Simulation summary

At the rev-vdW-DF2 level, the reaction Co(CH3N(CH3)CH2CHN(CH3)CH3)Cl2* → CoCl2* + CH3N(CH3)CH2CHN(CH3)CH3* on Al/Co-terminated CoAl(110) (remark: this method missed its lab check; the barrier may be far too high, as the path may not begin at the reactant's lowest pose) shows an activation barrier from the adsorbed reactant of 0.93 eV.
At the HISS level, molecular O2 trapped interstitially in an amorphous In/Ga/Zn oxide, In:Ga:Zn = 2:1:2 (averaged over sites neighbouring voids) (remark: a learned potential made the glass; not checked against measurements, and a related check on crystals missed) shows a transition level below conduction band (0/-2) of 0.83 eV, a transition level below conduction band (0/-1) of 0.98 eV and a transition level below conduction band (-1/-2) of 0.67 eV.
At the ωB97X-D3(BJ) level, gaseous TaCl2Br⁻ (quartet, anion of: bromodichlorotantalum) shows a Hirshfeld charge on the Ta atom of 0.06 e, a Hirshfeld charge on each Cl atom of -0.35 e, a Hirshfeld charge on the Br atom of -0.36 e, a Hirshfeld spin population on the Ta atom of 2.66, a Hirshfeld spin population on each Cl atom of 0.11 and a Hirshfeld spin population on the Br atom of 0.12.
At the r2SCAN ΔSCF level, a nearest-neighbor Ti_{Hf}–V_{O} pair in m-HfO2 (charge +2, on the O site with 3 Hf at 2.04 to 2.14 Å, atom: Ti with 6 O at 1.90 to 2.24 Å, part of the defect) (remark: such values missed their lab check, which had only other elements) shows a core-level Ti 2p binding-energy shift (relative to Ti on Hf's site at charge 0) of 0.42 eV, an initial-state part of the Ti 2p shift (relative to Ti on Hf's site at charge 0) of 0.35 eV and a final-state (screening) part of the Ti 2p shift (relative to Ti on Hf's site at charge 0) of 0.07 eV.
According to HSE06-D3(BJ)//r2SCAN+rVV10, the etch step (*Si)(*SiH)2Si(OH) + H2O(g) + NH3(g) → (*Si)(*SiH)Si(OH)2 + *SiH2 + NH3(g) (H2O breaking the Si-Si chain bond, with NH3 as the proton's relay) on hydrogen-terminated silicon (110) with one Si-H bond per top-layer atom (in-plane cell area of 1.25 nm²) (remark: its k-points omit Γ, so the gap may be too wide) has a calculated gap of the thin slab with its surface states (before the step) of 2.51 eV, a highest occupied level of the slab (before the step, relative to vacuum) of -5.63 eV, a lowest unoccupied level of the slab (before the step, relative to vacuum) of -3.12 eV, a calculated gap of the thin slab with its surface states (at the transition state) of 2.33 eV, a calculated gap of the thin slab with its surface states (after the step, with any gaseous product gone) of 2.50 eV and a highest occupied level of the slab (after the step, with any gaseous product gone, relative to vacuum) of -5.33 eV.
According to RPBE, the hcp Ru(0001) / Y-terminated CrB-type YSi(010) junction (bottom-to-top order, 16:6 surface-cell match, maximum strain 1.4%, 23° twist between close-packed rows of successive crystals) (remark: the same calculation in r2SCAN missed its lab check; an idealized interface) has a work of adhesion (between the lower Ru and the upper YSi) of 2.06 J/m².
At the r2SCAN + a Boltzmann size-effect model level, CNb2Sn MAX phase ((11-20) single crystal, in-plane transport perpendicular to [1-100], fully diffuse surface scattering (p = 0)) (remark: not checked against measurements; its bulk resistivity comes from a calculation that missed its lab check) shows a thin-film resistivity at 295 K (5 nm thick) of 50.4 μΩ cm, a thin-film resistivity at 295 K (10 nm thick) of 40.3 μΩ cm and a thin-film resistivity at 295 K (20 nm thick) of 35.1 μΩ cm.
According to HSE06, a nearest-neighbor Al_{Y}–H_{i} pair in cubic O3Y2 (Ia-3) (ground-state structure at each charge state q) (remark: the pair may not be bound; not checked against measurements) has a relaxation volume (charge -1, Fermi level at the valence band top) of -11.7 Å³, a relaxation volume (charge -1, Fermi level at the conduction band bottom) of -16.3 Å³, a slope of the formation energy with tensile biaxial strain in the (001) plane (charge -1, Fermi level at the valence band top, minimum over orientations) of 87 meV/%, a slope of the formation energy with tensile biaxial strain in the (001) plane (charge -1, Fermi level at the valence band top, maximum over orientations) of 125 meV/%, a slope of the formation energy with tensile strain under uniaxial stress along [110] (charge -1, Fermi level at the valence band top, minimum over orientations) of 22 meV/% and a slope of the formation energy with tensile strain under uniaxial stress along [110] (charge -1, Fermi level at the valence band top, maximum over orientations) of 78 meV/%.
At the scalar-relativistic LDA level, a pair of neutral K and Au atoms in vacuum (lowest electronic state found, relative to the separated-atom limit) (remark: not checked against measurements) shows an interaction energy (1.3 Å apart) of 40.09 eV, an interaction energy (1.4 Å apart) of 25.52 eV, an interaction energy (1.5 Å apart) of 15.95 eV, an interaction energy (1.6 Å apart) of 9.652 eV, an interaction energy (1.8 Å apart) of 2.670 eV and an interaction energy (2 Å apart) of -0.557 eV.
According to r²SCAN, a periodically ordered alloy containing 1 Cd_Ga per 8 Ga lattice sites in AsGa (F-43m) (charge-neutral Ga7CdAs8 cell with F-43m symmetry, under [111] uniaxial tensile stress, remaining stresses zero) has a shortest Ga-As distance (among the unstrained crystal's neighbours, at the highest stress) of 2.45 Å, a longest Ga-As distance (among the unstrained crystal's neighbours, at the highest stress) of 2.90 Å, a shortest Cd-As distance (among the unstrained crystal's neighbours, at the highest stress) of 2.67 Å and a longest Cd-As distance (among the unstrained crystal's neighbours, at the highest stress) of 2.68 Å.
According to ωB97M-V//r2SCAN+rVV10, ZrCp(NMe2)3 adsorbed on a free monolayer of MoS2 (coverage 0.72 per nm², intact) (remark: not checked against measurements) has an adsorption energy (negative if bound) of -0.92 eV.
At the PBEsol level, the band of the symmetric Hf-Cl stretch of Cl bonded to Hf (mixed with the motion of the slab's own bonds; one mode per cell) at the reacting site after the step O-H* + HfCl4 → O-HfCl3* + HCl on hydroxylated MgO(111), with 13.1 bridging OH per nm² (simulation cell of 0.9 nm²) (remark: not checked against measurements; the product may have lower forms; less sure, as it couples to atoms that were held) shows an infrared intensity (per cell, field normal to the surface) of 40 km/mol.